Relaxed structures from a DFT study of Zn on Cu's site next to a vacancy of O in Cu2O (Pn-3m)

They can include metastable forms and reference structures, such as a clean host or a free molecule. Learned potentials proposed many of the starting structures, and made any amorphous part.

A periodic cell (Cu79O39Zn, charge +1), relaxed in HSE06:
119
Lattice="-8.5633 4.2816 8.5633 8.5633 -8.5633 4.2816 8.5633 4.2816 8.5633" pbc="T T T"
O 0.004 0.003 0.006
Cu 1.095 -1.02 1.096
O 2.14 -2.129 2.141
Cu 1.216 1.224 2.999
Cu 3.194 -1.034 3.192
O 0.121 0.116 4.172
O 4.276 -4.272 4.278
O 4.278 0.01 4.275
Cu 5.357 -5.344 5.348
Cu 3.197 -3.196 5.347
Cu 5.366 -1.078 5.338
Cu 1.09 -1.009 5.298
Cu -1.006 1.088 5.293
Cu 3.196 1.075 5.332
Cu 7.548 -7.468 5.381
Cu 7.553 -3.269 5.366
O 6.433 -6.424 6.422
O 6.453 -2.162 6.391
O 2.114 -2.11 6.402
O -2.108 2.114 6.395
O 2.144 2.143 6.412
O 6.381 2.184 6.394
Cu 7.532 -5.371 7.472
Cu 1.06 -3.193 7.489
Cu 5.37 -3.213 7.479
Cu 9.635 -3.227 7.476
Cu -1.087 -1.087 7.507
Cu 3.201 -1.061 7.487
Cu 7.497 -1.073 7.481
Cu -3.191 1.061 7.481
Cu 1.065 1.065 7.489
Cu 5.344 1.088 7.486
Cu -1.06 3.199 7.481
Cu 3.224 3.214 7.491
Cu 7.475 3.23 7.48
Cu -5.362 3.269 7.559
O 4.3 -4.279 8.564
O 8.572 -4.286 8.558
O -0.008 -0.004 8.566
O 4.284 0.003 8.564
O 8.561 0.002 8.565
O 4.301 4.28 8.565
Cu 5.369 -5.362 9.631
Cu 9.642 -5.367 9.612
Cu 11.743 -3.282 9.553
Cu 3.223 -3.214 9.643
Cu 7.48 -3.227 9.646
Cu 1.066 -1.069 9.647
Cu 5.346 -1.081 9.641
Cu 9.646 -1.077 9.626
Cu -1.084 1.081 9.628
Cu 3.201 1.061 9.646
Cu 7.499 1.078 9.65
Cu 1.063 3.194 9.642
Cu 5.372 3.215 9.651
Cu -3.267 3.269 9.653
O 6.392 -2.172 10.729
O 10.741 -2.168 10.665
O 2.144 -2.144 10.723
O 2.114 2.11 10.732
O -2.166 2.167 10.68
O 6.456 2.167 10.741
Cu 1.101 -3.189 11.835
Cu 5.293 -3.196 11.836
Cu 9.656 -3.217 11.755
Cu 13.929 -3.202 11.776
Cu -1.01 -1.086 11.835
Cu 3.195 -1.09 11.817
Cu 7.477 -1.084 11.777
Cu 11.789 -1.079 11.754
Cu 1.087 1.008 11.833
Cu -3.215 1.082 11.766
Cu 5.367 1.082 11.793
Cu 9.623 1.08 11.779
Cu -1.084 3.216 11.767
Cu 3.198 3.197 11.784
Cu 7.558 3.271 11.767
Cu 5.358 5.342 11.782
Cu -3.229 5.357 11.755
Cu 1.064 5.355 11.777
O 8.577 -4.286 12.831
O 8.547 0 12.844
O -0.02 4.29 12.849
O 4.279 -0.004 12.857
O 4.277 4.272 12.854
O 4.173 -4.167 12.965
O 0.116 -0.113 12.96
Cu 7.496 -3.217 13.903
Cu 11.783 -3.211 13.916
Cu 5.334 -1.088 13.922
Cu 9.629 -1.069 13.914
Cu 3.195 1.055 13.92
Cu 7.478 1.068 13.928
Cu 1.057 3.21 13.912
Cu 5.348 3.199 13.931
Cu -1.093 5.374 13.914
Cu 3.224 5.362 13.937
Cu 2.997 -3.061 14.062
Cu 1.214 -1.29 14.062
O 6.418 -2.141 14.985
O 10.705 -2.14 14.986
O 2.139 2.133 14.985
O 6.39 2.108 15.02
O 2.171 6.449 15.022
Zn 3.006 -1.275 15.853
Cu 5.276 0.995 16.023
Cu 7.493 -1.066 16.067
Cu 11.783 -1.068 16.057
Cu 3.22 3.207 16.06
Cu 1.08 5.363 16.065
O 4.12 -0.157 16.964
O 8.569 0.004 17.141
O 4.295 4.28 17.128
Cu 5.271 -1.099 18.119
Cu 9.65 -1.062 18.217
Cu 7.497 1.081 18.209
Cu 5.369 3.217 18.209
Cu 3.221 5.36 18.195
O 6.45 2.166 19.295

A periodic cell (Cu79O39Zn, net moment 1 μB), relaxed in HSE06:
119
Lattice="-8.5633 4.2816 8.5633 8.5633 -8.5633 4.2816 8.5633 4.2816 8.5633" pbc="T T T"
Cu 1.072 -1.009 1.073
O 2.122 -2.142 2.129
Cu 1.147 1.125 2.883
Cu 3.17 -1.025 3.173
O 0.104 0.116 4.213
O 4.282 -4.273 4.284
O 4.269 -0.002 4.264
Cu 3.198 -3.2 5.347
Cu 5.355 -1.089 5.322
Cu 1.085 -1.012 5.313
Cu -1.016 1.1 5.316
Cu 3.188 1.068 5.321
Cu 7.544 -7.489 5.357
Cu 5.36 -5.349 5.35
Cu 7.559 -3.27 5.368
O 6.429 -6.432 6.418
O 6.447 -2.164 6.379
O 2.108 -2.125 6.403
O -2.121 2.131 6.408
O 2.14 2.142 6.407
O 6.348 2.103 6.357
Cu 7.424 3.165 7.426
Cu 7.538 -5.38 7.462
Cu 1.056 -3.204 7.493
Cu 5.369 -3.212 7.473
Cu 9.645 -3.229 7.469
Cu -1.077 -1.075 7.509
Cu 3.188 -1.075 7.492
Cu 7.495 -1.08 7.47
Cu 5.314 1.044 7.476
Cu -3.195 1.073 7.493
Cu 1.068 1.07 7.487
Cu -1.063 3.211 7.487
Cu 3.216 3.209 7.487
Cu -5.359 3.284 7.565
O 8.491 4.22 8.493
O 4.296 -4.269 8.564
O 8.559 -4.28 8.552
O 0.004 0.001 8.573
O 4.262 -0.014 8.578
O 8.555 -0.002 8.553
O 4.295 4.275 8.559
Cu 9.634 -5.362 9.607
Cu 5.363 -5.349 9.635
Cu 11.759 -3.254 9.584
Cu 3.218 -3.209 9.646
Cu 7.477 -3.223 9.636
Cu 5.341 -1.086 9.646
Cu 9.637 -1.072 9.624
Cu -1.08 1.08 9.629
Cu 7.503 1.084 9.639
Cu 1.064 3.199 9.646
Cu 5.376 3.221 9.644
Cu 1.069 -1.072 9.655
Cu 3.191 1.06 9.655
Cu -3.262 3.275 9.653
O 6.403 -2.165 10.723
O 10.727 -2.151 10.678
O 2.139 -2.148 10.728
O 2.113 2.118 10.737
O -2.17 2.162 10.675
O 6.471 2.182 10.73
Cu -3.243 5.357 11.745
Cu 1.074 -3.21 11.831
Cu 5.307 -3.185 11.834
Cu 9.65 -3.211 11.762
Cu 13.932 -3.204 11.778
Cu -0.999 -1.088 11.846
Cu 3.196 -1.087 11.816
Cu 7.479 -1.078 11.778
Cu 11.784 -1.069 11.762
Cu 1.096 1.012 11.843
Cu -3.216 1.08 11.766
Cu 5.38 1.097 11.769
Cu 9.62 1.071 11.774
Cu -1.079 3.207 11.753
Cu 3.2 3.203 11.789
Cu 7.561 3.283 11.774
Cu 5.355 5.348 11.781
Cu 1.077 5.353 11.765
O 8.577 -4.28 12.84
O 4.295 0.015 12.823
O 8.546 0.003 12.85
O 0.002 4.272 12.825
O 4.275 4.282 12.856
O 4.197 -4.159 12.958
O 0.122 -0.105 12.963
Cu 7.492 -3.209 13.907
Cu 11.787 -3.211 13.911
Cu 5.336 -1.074 13.909
Cu 9.631 -1.065 13.915
Cu 3.205 1.056 13.916
Cu 7.48 1.077 13.929
Cu 1.074 3.213 13.908
Cu 5.351 3.212 13.93
Cu -1.098 5.33 13.881
Cu 3.225 5.371 13.943
Cu 2.881 -3.146 14.018
Cu 1.168 -1.389 14.028
O 6.415 -2.135 14.983
O 10.715 -2.134 14.981
O 6.401 2.129 15.017
O 2.152 2.153 14.987
O 2.176 6.457 15.03
Zn 3.004 -1.158 15.774
Cu 5.304 1.028 16.049
Cu 7.493 -1.069 16.064
Cu 11.786 -1.062 16.057
Cu 3.224 3.225 16.063
Cu 1.08 5.364 16.064
O 4.168 -0.099 17.017
O 8.566 -0.003 17.144
O 4.303 4.285 17.139
Cu 5.276 -1.104 18.126
Cu 9.651 -1.062 18.223
Cu 7.499 1.079 18.218
Cu 5.378 3.223 18.22
Cu 3.213 5.355 18.199
O 6.458 2.171 19.305

A periodic cell (Cu79O39Zn, charge -1), relaxed in HSE06:
119
Lattice="-8.5633 4.2816 8.5633 8.5633 -8.5633 4.2816 8.5633 4.2816 8.5633" pbc="T T T"
Cu 1.047 -1.042 1.044
O 2.105 -2.189 2.122
Cu 1.084 1.001 2.831
Cu 3.14 -1.027 3.151
O 4.26 -0.018 4.249
O 4.294 -4.279 4.293
O 0.063 0.091 4.252
Cu 7.534 -7.51 5.337
Cu 3.202 -3.207 5.346
Cu 5.348 -1.104 5.298
Cu 1.071 -1.029 5.323
Cu -1.038 1.104 5.335
Cu 3.184 1.059 5.303
Cu 5.369 -5.357 5.356
Cu 7.579 -3.29 5.374
O 6.34 2.016 6.347
O 6.43 -6.438 6.423
O 6.447 -2.175 6.354
O 2.105 -2.142 6.401
O 2.138 2.136 6.392
O -2.133 2.153 6.415
Cu 7.5 -1.1 7.448
Cu 7.397 3.108 7.392
Cu 7.554 -5.388 7.458
Cu 1.054 -3.216 7.495
Cu 5.372 -3.212 7.461
Cu 9.671 -3.23 7.455
Cu -1.059 -1.057 7.508
Cu 3.173 -1.09 7.495
Cu 5.293 0.996 7.479
Cu -3.191 1.086 7.502
Cu 1.075 1.072 7.484
Cu -1.068 3.222 7.495
Cu 3.208 3.202 7.476
Cu -5.364 3.298 7.572
O 8.44 4.176 8.438
O 8.561 -4.272 8.545
O 8.553 -0.019 8.532
O 4.282 4.272 8.548
O 4.294 -4.252 8.562
O 0.022 0.005 8.583
O 4.234 -0.033 8.592
O 0.007 4.283 8.575
Cu 9.635 -5.359 9.597
Cu 5.358 -5.332 9.635
Cu 7.478 -3.224 9.623
Cu 11.793 -3.208 9.647
Cu 5.332 -1.095 9.647
Cu 9.627 -1.075 9.62
Cu -1.076 1.075 9.63
Cu 7.513 1.082 9.611
Cu 5.378 3.225 9.622
Cu -3.268 3.276 9.649
Cu 3.215 -3.201 9.652
Cu 1.075 -1.076 9.669
Cu 3.175 1.052 9.667
Cu 1.057 3.194 9.657
O 2.141 -2.151 10.74
O 6.408 -2.17 10.712
O 10.703 -2.134 10.706
O 2.101 2.113 10.75
O -2.181 2.15 10.663
O 6.483 2.188 10.694
Cu 5.393 1.108 11.728
Cu -1.083 3.194 11.73
Cu -3.266 5.363 11.736
Cu 1.086 5.354 11.745
Cu 1.055 -3.228 11.826
Cu 5.311 -3.178 11.831
Cu 9.637 -3.209 11.778
Cu 13.943 -3.205 11.785
Cu 3.205 -1.079 11.815
Cu 7.472 -1.084 11.778
Cu 11.777 -1.061 11.779
Cu 9.613 1.035 11.77
Cu -3.217 1.074 11.765
Cu 3.192 3.2 11.794
Cu 7.552 3.278 11.766
Cu 5.349 5.352 11.777
Cu -0.969 -1.103 11.878
Cu 1.109 0.995 11.87
O 4.317 0.042 12.783
O 0.01 4.259 12.783
O 4.265 4.292 12.849
O 8.532 -0.01 12.859
O 4.208 -4.152 12.952
O 0.153 -0.13 12.995
Cu 7.48 -3.204 13.915
Cu 11.789 -3.211 13.907
Cu 5.335 -1.054 13.898
Cu 9.629 -1.067 13.919
Cu 3.213 1.074 13.908
Cu 7.478 1.084 13.926
Cu 1.084 3.238 13.897
Cu 5.349 3.228 13.92
Cu -1.098 5.285 13.852
Cu 3.222 5.379 13.943
Cu 2.819 -3.237 14.023
Cu 1.203 -1.426 14.087
O 6.405 -2.127 14.982
O 10.727 -2.126 14.977
O 2.161 2.207 14.983
O 6.42 2.164 15.003
O 2.181 6.466 15.035
Zn 3.071 -0.969 15.73
Cu 7.488 -1.071 16.063
Cu 11.791 -1.053 16.058
Cu 5.36 1.085 16.091
Cu 3.234 3.258 16.062
Cu 1.083 5.364 16.062
O 4.27 -0.009 17.124
O 8.564 -0.009 17.145
O 4.328 4.286 17.152
Cu 5.321 -1.097 18.175
Cu 9.652 -1.058 18.228
Cu 7.511 1.077 18.235
Cu 5.402 3.227 18.239
Cu 3.214 5.329 18.206
O 6.48 2.177 19.327

A periodic cell (Cu79O39Zn, charge +1), relaxed in DD-r2SCAN (12.1% exact exchange):
119
Lattice="-8.4975 4.2487 8.4975 8.4975 -8.4975 4.2487 8.4975 4.2487 8.4975" pbc="T T T"
Cu 1.081 -1.016 1.082
O 2.121 -2.117 2.122
Cu 1.204 1.211 2.941
Cu 3.17 -1.034 3.169
O 0.139 0.128 4.129
O 4.242 -4.236 4.247
O 4.247 0.001 4.245
Cu -0.987 1.082 5.244
Cu 7.489 -7.416 5.335
Cu 5.315 -5.302 5.307
Cu 7.506 -3.252 5.33
Cu 3.168 -3.172 5.309
Cu 5.328 -1.077 5.296
Cu 1.087 -0.996 5.252
Cu 3.173 1.06 5.295
O 6.408 -2.153 6.34
O -2.089 2.088 6.342
O 6.316 2.17 6.329
O 6.381 -6.378 6.37
O 2.088 -2.095 6.355
O 2.125 2.126 6.362
Cu 7.469 -5.329 7.414
Cu 1.043 -3.172 7.434
Cu 5.33 -3.192 7.421
Cu 9.554 -3.195 7.421
Cu 3.172 -1.054 7.43
Cu 7.439 -1.067 7.422
Cu -3.164 1.045 7.42
Cu 1.055 1.056 7.428
Cu 5.297 1.081 7.421
Cu -1.051 3.172 7.417
Cu 3.199 3.19 7.429
Cu 7.403 3.203 7.408
Cu -1.085 -1.084 7.456
Cu -5.324 3.25 7.508
O 4.267 -4.25 8.499
O 8.497 -4.248 8.495
O -0.009 -0.005 8.499
O 4.251 0.002 8.496
O 8.493 0.002 8.498
O 8.489 4.238 8.492
Cu 9.562 -5.321 9.541
Cu 11.646 -3.268 9.464
Cu 9.575 -1.069 9.55
Cu -1.078 1.075 9.547
Cu 5.328 -5.328 9.556
Cu 3.198 -3.193 9.568
Cu 7.414 -3.202 9.576
Cu 1.057 -1.063 9.571
Cu 5.303 -1.074 9.567
Cu 3.173 1.054 9.568
Cu 7.441 1.072 9.576
Cu 1.05 3.171 9.562
Cu 5.333 3.193 9.574
Cu -3.252 3.252 9.582
O 10.668 -2.152 10.576
O 2.125 -2.132 10.637
O 2.091 2.094 10.645
O -2.154 2.153 10.59
O 6.335 -2.157 10.652
O 6.413 2.16 10.66
Cu 1.088 -3.171 11.743
Cu 9.586 -3.19 11.658
Cu 13.825 -3.171 11.685
Cu 3.171 -1.079 11.718
Cu 7.414 -1.075 11.689
Cu 11.704 -1.07 11.66
Cu 1.086 0.996 11.747
Cu -3.193 1.076 11.673
Cu 5.332 1.081 11.698
Cu 9.546 1.072 11.689
Cu -1.079 3.192 11.671
Cu 3.171 3.171 11.69
Cu 7.512 3.256 11.674
Cu -3.203 5.309 11.665
Cu 1.054 5.312 11.684
Cu 5.316 5.297 11.689
Cu 5.24 -3.166 11.754
Cu -0.988 -1.076 11.755
O 8.51 -4.249 12.724
O 12.767 -4.25 12.742
O 4.249 0.002 12.747
O 8.477 0.003 12.747
O -0.023 4.255 12.748
O 4.245 4.233 12.753
O 4.125 -4.122 12.879
O 0.135 -0.12 12.875
Cu 7.435 -3.19 13.79
Cu 11.693 -3.186 13.804
Cu 5.295 -1.076 13.808
Cu 9.553 -1.06 13.806
Cu 3.174 1.053 13.804
Cu 7.414 1.057 13.828
Cu 1.046 3.183 13.802
Cu 5.304 3.168 13.828
Cu -1.092 5.333 13.8
Cu 3.204 5.319 13.83
Cu 2.938 -3.039 13.95
Cu 1.198 -1.316 13.951
O 6.366 -2.127 14.866
O 10.622 -2.125 14.868
O 2.12 2.117 14.867
O 6.332 2.085 14.916
O 2.161 6.399 14.908
Zn 2.958 -1.286 15.707
Cu 7.43 -1.061 15.944
Cu 11.692 -1.063 15.933
Cu 5.217 0.974 15.894
Cu 3.194 3.179 15.935
Cu 1.073 5.32 15.941
O 4.064 -0.173 16.812
O 8.497 -0.001 17.014
O 4.262 4.244 16.995
Cu 5.209 -1.097 17.96
Cu 9.576 -1.059 18.078
Cu 7.44 1.075 18.074
Cu 5.332 3.198 18.074
Cu 3.195 5.316 18.053
O 6.409 2.16 19.154

A periodic cell (Cu79O39Zn, net moment 1 μB), relaxed in DD-r2SCAN (12.1% exact exchange):
119
Lattice="-8.4975 4.2487 8.4975 8.4975 -8.4975 4.2487 8.4975 4.2487 8.4975" pbc="T T T"
Cu 1.062 -0.997 1.064
O 2.102 -2.126 2.113
Cu 1.139 1.119 2.846
Cu 3.145 -1.017 3.15
O 4.24 -0.008 4.236
O 0.124 0.137 4.183
O 4.249 -4.24 4.252
Cu 7.488 -7.435 5.313
Cu 5.319 -5.31 5.309
Cu 7.512 -3.258 5.326
Cu 3.17 -3.179 5.31
Cu 5.32 -1.089 5.278
Cu 1.083 -0.996 5.276
Cu 3.166 1.046 5.295
Cu -1.001 1.1 5.277
O 6.405 -2.158 6.323
O 6.286 2.085 6.292
O 6.38 -6.386 6.368
O 2.084 -2.114 6.358
O -2.108 2.112 6.361
O 2.117 2.12 6.359
Cu 7.481 -5.339 7.404
Cu 1.04 -3.187 7.439
Cu 5.33 -3.19 7.413
Cu 9.569 -3.202 7.407
Cu 3.158 -1.07 7.437
Cu 7.44 -1.077 7.407
Cu 5.268 1.034 7.411
Cu -3.173 1.059 7.436
Cu 1.054 1.056 7.432
Cu 7.356 3.136 7.356
Cu -1.056 3.188 7.428
Cu 3.187 3.18 7.427
Cu -1.081 -1.078 7.463
Cu -5.321 3.273 7.516
O 8.417 4.178 8.419
O 4.264 -4.235 8.499
O 8.494 -4.245 8.486
O -0.002 -0.006 8.51
O 4.227 -0.015 8.512
O 8.49 -0.006 8.484
O 4.26 4.239 8.489
Cu 9.55 -5.318 9.545
Cu 11.655 -3.255 9.492
Cu 9.569 -1.067 9.545
Cu -1.08 1.072 9.549
Cu 5.319 -5.31 9.563
Cu 3.192 -3.185 9.574
Cu 7.42 -3.197 9.561
Cu 1.056 -1.068 9.584
Cu 5.302 -1.077 9.569
Cu 3.163 1.053 9.578
Cu 7.454 1.08 9.562
Cu 1.051 3.177 9.568
Cu 5.343 3.202 9.566
Cu -3.25 3.265 9.579
O 2.12 -2.136 10.649
O 6.355 -2.148 10.641
O 10.658 -2.14 10.586
O -2.165 2.148 10.582
O 6.445 2.186 10.644
O 2.091 2.104 10.652
Cu 1.061 -3.192 11.741
Cu 9.582 -3.185 11.663
Cu 13.822 -3.18 11.684
Cu 5.26 -3.147 11.75
Cu 3.179 -1.069 11.707
Cu 7.422 -1.065 11.688
Cu 11.701 -1.064 11.667
Cu -3.195 1.074 11.672
Cu 5.356 1.105 11.665
Cu 9.544 1.065 11.687
Cu -1.077 3.182 11.652
Cu 3.174 3.178 11.697
Cu 7.522 3.277 11.686
Cu -3.216 5.309 11.654
Cu 1.068 5.31 11.669
Cu 5.315 5.304 11.692
Cu -0.983 -1.085 11.759
Cu 1.094 0.997 11.753
O 8.511 -4.241 12.735
O 4.275 0.029 12.699
O -0.001 4.235 12.718
O 8.475 0.01 12.757
O 4.245 4.245 12.76
O 4.15 -4.101 12.87
O 0.138 -0.119 12.869
Cu 7.43 -3.18 13.792
Cu 11.696 -3.187 13.801
Cu 5.3 -1.056 13.786
Cu 9.556 -1.053 13.809
Cu 3.187 1.052 13.794
Cu 7.412 1.066 13.834
Cu 1.065 3.185 13.794
Cu 5.304 3.179 13.833
Cu -1.096 5.285 13.764
Cu 3.206 5.329 13.84
Cu 2.839 -3.123 13.923
Cu 1.151 -1.404 13.917
O 6.358 -2.118 14.86
O 10.633 -2.117 14.864
O 2.137 2.136 14.864
O 6.334 2.098 14.92
O 2.168 6.41 14.922
Zn 2.969 -1.149 15.569
Cu 7.428 -1.067 15.94
Cu 11.696 -1.054 15.934
Cu 5.235 0.992 15.923
Cu 3.196 3.199 15.936
Cu 1.076 5.319 15.94
O 4.093 -0.141 16.857
O 8.494 -0.014 17.017
O 4.265 4.248 17.01
Cu 5.206 -1.116 17.964
Cu 9.579 -1.06 18.086
Cu 7.438 1.065 18.079
Cu 5.336 3.198 18.084
Cu 3.185 5.31 18.061
O 6.41 2.155 19.159

A periodic cell (Cu79O39Zn, charge +1), relaxed in r2SCAN:
119
Lattice="-8.4939 4.2469 8.4939 8.4939 -8.4939 4.2469 8.4939 4.2469 8.4939" pbc="T T T"
Cu 1.082 -1.011 1.083
O 2.12 -2.119 2.122
Cu 1.186 1.203 2.913
Cu 3.169 -1.035 3.168
O 0.152 0.129 4.132
O 4.247 -0.006 4.249
O 4.243 -4.226 4.251
Cu -0.978 1.082 5.241
Cu 7.495 -7.413 5.334
Cu 5.315 -5.297 5.306
Cu 3.165 -3.171 5.317
Cu 7.511 -3.249 5.332
Cu 5.328 -1.079 5.298
Cu 1.091 -0.996 5.258
Cu 3.173 1.058 5.295
O 6.407 -2.156 6.34
O -2.085 2.08 6.339
O 6.303 2.17 6.313
O 6.377 -6.378 6.366
O 2.081 -2.101 6.365
O 2.123 2.129 6.359
Cu 7.47 -5.33 7.408
Cu 1.034 -3.177 7.442
Cu 5.327 -3.193 7.422
Cu 9.547 -3.188 7.42
Cu 3.168 -1.056 7.433
Cu 7.437 -1.067 7.42
Cu -3.16 1.036 7.416
Cu 1.056 1.056 7.422
Cu 5.292 1.081 7.412
Cu -1.048 3.17 7.408
Cu 3.199 3.193 7.42
Cu 7.39 3.198 7.394
Cu -1.087 -1.087 7.464
Cu -5.319 3.25 7.507
O 4.266 -4.252 8.5
O 8.486 -4.24 8.492
O -0.004 -0.004 8.496
O 4.251 0.002 8.492
O 8.49 0.003 8.496
O 8.475 4.222 8.479
Cu 9.556 -5.312 9.536
Cu 11.636 -3.27 9.452
Cu 9.577 -1.066 9.545
Cu -1.077 1.078 9.538
Cu 1.046 3.177 9.549
Cu 5.327 -5.332 9.554
Cu 3.197 -3.196 9.569
Cu 7.407 -3.198 9.576
Cu 1.058 -1.062 9.571
Cu 5.304 -1.071 9.564
Cu 3.171 1.057 9.558
Cu 7.439 1.073 9.574
Cu 5.334 3.195 9.567
Cu -3.253 3.256 9.578
O 2.123 -2.135 10.634
O 10.675 -2.145 10.57
O 2.087 2.1 10.63
O -2.154 2.153 10.58
O 6.332 -2.153 10.653
O 6.418 2.169 10.656
Cu 9.586 -3.182 11.647
Cu 1.089 -3.172 11.748
Cu 13.826 -3.159 11.683
Cu 3.17 -1.079 11.712
Cu 7.411 -1.069 11.688
Cu 11.709 -1.064 11.656
Cu 1.093 1.001 11.74
Cu -3.191 1.081 11.668
Cu 5.335 1.087 11.688
Cu 9.54 1.077 11.69
Cu -1.08 3.193 11.661
Cu 3.171 3.169 11.679
Cu 7.518 3.26 11.673
Cu -3.204 5.304 11.662
Cu 1.054 5.308 11.676
Cu 5.317 5.291 11.684
Cu 5.236 -3.16 11.755
Cu -0.973 -1.067 11.76
O 8.504 -4.239 12.71
O 12.766 -4.244 12.731
O 4.253 0.007 12.73
O 8.472 0.009 12.749
O 4.248 4.225 12.746
O -0.023 4.252 12.741
O 4.12 -4.114 12.877
O 0.152 -0.112 12.877
Cu 7.428 -3.186 13.779
Cu 11.691 -3.183 13.794
Cu 5.293 -1.071 13.799
Cu 9.548 -1.056 13.804
Cu 3.18 1.058 13.792
Cu 7.407 1.057 13.834
Cu 1.045 3.178 13.792
Cu 5.299 3.16 13.829
Cu -1.097 5.33 13.788
Cu 3.209 5.313 13.823
Cu 2.906 -3.054 13.936
Cu 1.185 -1.346 13.934
O 6.361 -2.127 14.859
O 10.619 -2.125 14.86
O 2.121 2.117 14.857
O 6.324 2.081 14.924
O 2.168 6.393 14.903
Zn 2.937 -1.307 15.683
Cu 7.419 -1.063 15.942
Cu 11.688 -1.066 15.928
Cu 5.202 0.964 15.887
Cu 3.193 3.175 15.929
Cu 1.077 5.315 15.933
O 4.045 -0.18 16.795
O 8.486 -0.008 17.017
O 4.26 4.239 16.99
Cu 5.192 -1.1 17.939
Cu 3.194 5.312 18.047
Cu 9.571 -1.066 18.075
Cu 7.439 1.081 18.076
Cu 5.337 3.207 18.074
O 6.417 2.174 19.155

A periodic cell (Cu79O39Zn, net moment 1 μB), relaxed in r2SCAN:
119
Lattice="-8.4939 4.2469 8.4939 8.4939 -8.4939 4.2469 8.4939 4.2469 8.4939" pbc="T T T"
Cu 1.074 -0.989 1.075
O 2.111 -2.121 2.117
Cu 1.163 1.14 2.849
Cu 3.152 -1.009 3.153
O 4.249 -0.01 4.246
O 0.143 0.15 4.165
O 4.247 -4.231 4.256
Cu 7.493 -7.428 5.315
Cu 5.316 -5.304 5.308
Cu 7.51 -3.256 5.326
Cu 3.164 -3.176 5.317
Cu 5.326 -1.092 5.286
Cu 1.088 -0.987 5.268
Cu 3.17 1.042 5.301
Cu -0.988 1.101 5.264
O 6.406 -2.162 6.331
O 6.284 2.103 6.286
O 6.375 -6.387 6.362
O 2.074 -2.111 6.36
O -2.101 2.099 6.355
O 2.116 2.125 6.35
Cu 7.465 -5.333 7.401
Cu 1.032 -3.188 7.44
Cu 5.327 -3.193 7.418
Cu 9.556 -3.204 7.407
Cu 3.153 -1.066 7.434
Cu 7.437 -1.075 7.413
Cu -3.168 1.047 7.43
Cu 5.27 1.044 7.404
Cu 1.054 1.059 7.421
Cu 7.356 3.145 7.357
Cu -1.052 3.185 7.415
Cu 3.19 3.182 7.418
Cu -1.086 -1.082 7.467
Cu -5.315 3.272 7.514
O 8.422 4.177 8.428
O 4.261 -4.242 8.5
O 8.472 -4.237 8.487
O 0.001 -0.004 8.499
O 4.228 -0.01 8.501
O 8.487 -0.003 8.49
O 4.265 4.237 8.483
Cu 9.539 -5.31 9.537
Cu 11.651 -3.273 9.467
Cu 9.575 -1.064 9.544
Cu -1.079 1.072 9.537
Cu 5.317 -5.318 9.561
Cu 3.19 -3.188 9.57
Cu 7.402 -3.19 9.563
Cu 1.058 -1.066 9.574
Cu 5.299 -1.069 9.563
Cu 3.16 1.057 9.564
Cu 7.446 1.077 9.568
Cu 1.048 3.184 9.552
Cu 5.341 3.197 9.566
Cu -3.245 3.267 9.576
O 2.117 -2.137 10.64
O 6.347 -2.136 10.645
O 10.675 -2.143 10.569
O -2.161 2.145 10.574
O 2.087 2.109 10.636
O 6.442 2.187 10.651
Cu 9.589 -3.178 11.646
Cu -1.077 3.182 11.646
Cu 13.82 -3.175 11.677
Cu 3.173 -1.07 11.701
Cu 7.419 -1.054 11.688
Cu 11.704 -1.059 11.658
Cu 1.095 1.002 11.739
Cu -3.191 1.074 11.669
Cu 5.351 1.103 11.669
Cu 9.548 1.07 11.69
Cu 3.173 3.176 11.685
Cu 7.527 3.283 11.682
Cu -3.198 5.294 11.656
Cu 1.067 5.303 11.662
Cu 5.316 5.294 11.688
Cu 1.069 -3.183 11.751
Cu 5.256 -3.141 11.751
Cu -0.977 -1.077 11.756
O 8.509 -4.23 12.714
O 4.267 0.024 12.7
O -0.004 4.234 12.715
O 8.474 0.019 12.758
O 4.245 4.235 12.754
O 4.147 -4.096 12.87
O 0.145 -0.111 12.863
Cu 7.425 -3.177 13.776
Cu 11.694 -3.187 13.791
Cu 5.3 -1.058 13.777
Cu 9.553 -1.049 13.806
Cu 3.182 1.049 13.789
Cu 7.405 1.067 13.838
Cu 1.062 3.182 13.788
Cu 5.3 3.17 13.833
Cu -1.098 5.29 13.76
Cu 3.209 5.32 13.837
Cu 2.839 -3.116 13.912
Cu 1.136 -1.421 13.886
O 6.353 -2.122 14.85
O 10.629 -2.12 14.855
O 2.13 2.128 14.857
O 6.323 2.09 14.928
O 2.172 6.405 14.918
Zn 2.871 -1.172 15.591
Cu 7.418 -1.07 15.935
Cu 11.689 -1.06 15.929
Cu 5.217 0.967 15.907
Cu 3.19 3.196 15.927
Cu 1.078 5.311 15.932
O 4.065 -0.176 16.814
O 8.487 -0.021 17.014
O 4.262 4.242 17.002
Cu 5.193 -1.123 17.934
Cu 9.575 -1.067 18.08
Cu 7.434 1.065 18.073
Cu 5.338 3.201 18.079
Cu 3.188 5.304 18.06
O 6.415 2.16 19.155
